First-principles data

rev-vdW-DF2 predicts that the (11$\bar{2}$0) surface of BaPdZn$_{2}$ (space group R3m) (slab thickness = 4.4 Å) has an E$_{vac}$ − E$_{F}$ of 2.63 eV.